First-principles data

crystal & system & functional & remark & result \\
\hline
gaseous AsS⁻ & triplet, anion of: arsenic monosulfide & B2GP-PLYP-D3(BJ)//ωB97X-D3(BJ) & the singlet is spin-contaminated, so the true gap is probably about twice this & singlet–triplet electronic energy gap (ES − ET) 0.23 eV \\
gaseous MoO2 & name: molybdenum dioxide & r²SCAN-D4//ωB97X-D3(BJ) & the singlet is spin-contaminated, so the true gap is probably about twice this & singlet–triplet electronic energy gap (ES − ET) 0.20 eV \\
gaseous HfCp⁻ & triplet, anion of: (cyclopentadienyl)hafnium & PBE0-D3(BJ)//ωB97X-D3(BJ) & more diffuse functions might bind the anion more & singlet–triplet electronic energy gap (ES − ET) 0.30 eV \\
gaseous TaCl(OH)⁻ & triplet, anion of: chloro(hydroxo)tantalum & r²SCAN-D4//ωB97X-D3(BJ) & the singlet is spin-contaminated, so the true gap is probably about twice this; a ground state's spin is unsure & singlet–triplet electronic energy gap (ES − ET) -0.09 eV \\
gaseous MoH2Cl3⁻ & triplet, anion of: trichlorodihydridomolybdenum & ωB97M-V//ωB97X-D3(BJ) & the singlet is spin-contaminated, so the true gap may differ much & singlet–triplet electronic energy gap (ES − ET) 0.26 eV \\
gaseous MoCl(CO)3⁺ & triplet, cation of: tricarbonylchloromolybdenum & ωB97M-V//ωB97X-D3(BJ) & - & singlet–triplet electronic energy gap (ES − ET) 0.22 eV; ΔE_elec (quintet − triplet) 0.28 eV \\
gaseous Ti(O)H⁻ & triplet, anion of: hydridooxotitanium & r²SCAN-D4//ωB97X-D3(BJ) & the singlet is spin-contaminated, so the true gap is probably about twice this & singlet–triplet electronic energy gap (ES − ET) 0.12 eV \\
gaseous ZrClBr & name: bromochlorozirconium & PBE0-D3(BJ)//ωB97X-D3(BJ) & the singlet is spin-contaminated, so the true gap is probably about twice this & singlet–triplet electronic energy gap (ES − ET) 0.17 eV \\
gaseous ZrI2 & name: zirconium diiodide & ωB97M-V//ωB97X-D3(BJ) & the singlet is spin-contaminated, so the true gap is probably about twice this & singlet–triplet electronic energy gap (ES − ET) 0.08 eV \\
gaseous PbCl⁻ & triplet, anion of: lead monochloride & B2GP-PLYP-D3(BJ)//ωB97X-D3(BJ) & the singlet is spin-contaminated, so the true gap is probably about twice this & singlet–triplet electronic energy gap (ES − ET) 0.23 eV \\
gaseous Rh(C2H4)⁺ & triplet, cation of: (ethylene)rhodium & B2GP-PLYP-D3(BJ)//ωB97X-D3(BJ) & the singlet is spin-contaminated, so the true gap is probably about twice this & singlet–triplet electronic energy gap (ES − ET) 0.37 eV \\
gaseous As(SH) & name: (sulfanyl)arsenic & ωB97M-V//ωB97X-D3(BJ) & the singlet is spin-contaminated, so the true gap is probably about twice this & singlet–triplet electronic energy gap (ES − ET) 0.18 eV \\
gaseous FeCp(CO)2⁺ & triplet, cation of: dicarbonyl(cyclopentadienyl)iron & ωB97M-V//ωB97X-D3(BJ) & the singlet is spin-contaminated, so the true gap may differ much & singlet–triplet electronic energy gap (ES − ET) 0.29 eV \\
gaseous Nb(NtBu)H2⁻ & triplet, anion of: (tert-butylimido)dihydridoniobium & PBE0-D3(BJ)//ωB97X-D3(BJ) & the singlet is spin-contaminated, so the true gap is probably about twice this & singlet–triplet electronic energy gap (ES − ET) 0.24 eV \\
gaseous VH4⁺ & triplet, rearranged, cation of: vanadium tetrahydride & r²SCAN-D4//ωB97X-D3(BJ) & the singlet is spin-contaminated, so the true gap may differ much & singlet–triplet electronic energy gap (ES − ET) 0.34 eV \\
gaseous Ge2 & name: digermanium & PBE0-D3(BJ)//ωB97X-D3(BJ) & the singlet is spin-contaminated, so the true gap is probably about twice this & singlet–triplet electronic energy gap (ES − ET) 0.20 eV \\
gaseous Mo(iPrCp)H2⁺ & triplet, rearranged, cation of: dihydrido(isopropylcyclopentadienyl)molybdenum & B2GP-PLYP-D3(BJ)//ωB97X-D3(BJ) & - & singlet–triplet electronic energy gap (ES − ET) 0.01 eV; ΔE_elec (quintet − triplet) 0.40 eV \\
gaseous Ir(CO)(NH3)⁺ & triplet, cation of: ammine(carbonyl)iridium & PBE0-D3(BJ)//ωB97X-D3(BJ) & the singlet is spin-contaminated, so the true gap is probably about twice this & singlet–triplet electronic energy gap (ES − ET) 0.24 eV \\
gaseous TaHF⁺ & triplet, cation of: fluorohydridotantalum & B2GP-PLYP-D3(BJ)//ωB97X-D3(BJ) & the singlet is spin-contaminated, so the true gap is probably about twice this & singlet–triplet electronic energy gap (ES − ET) 0.26 eV \\
gaseous Te(SiMe3)⁺ & triplet, cation of: (trimethylsilyl)tellurium & PBE0-D3(BJ)//ωB97X-D3(BJ) & the singlet is spin-contaminated, so the true gap is probably about twice this & singlet–triplet electronic energy gap (ES − ET) 0.35 eV \\
gaseous SeS & name: selenium monosulfide & r²SCAN-D4//ωB97X-D3(BJ) & the singlet is spin-contaminated, so the true gap is probably about twice this & singlet–triplet electronic energy gap (ES − ET) 0.26 eV \\
gaseous MoH2F3⁻ & triplet, anion of: trifluorodihydridomolybdenum & ωB97M-V//ωB97X-D3(BJ) & the singlet is spin-contaminated, so the true gap may differ much & singlet–triplet electronic energy gap (ES − ET) 0.19 eV \\
gaseous TaI2⁺ & triplet, cation of: tantalum diiodide & B2GP-PLYP-D3(BJ)//ωB97X-D3(BJ) & the singlet is spin-contaminated, so the true gap is probably about twice this & singlet–triplet electronic energy gap (ES − ET) 0.19 eV \\
gaseous IrFCl⁻ & triplet, anion of: chlorofluoroiridium & ωB97M-V//ωB97X-D3(BJ) & the singlet is spin-contaminated, so the true gap is probably about twice this & singlet–triplet electronic energy gap (ES − ET) 0.40 eV \\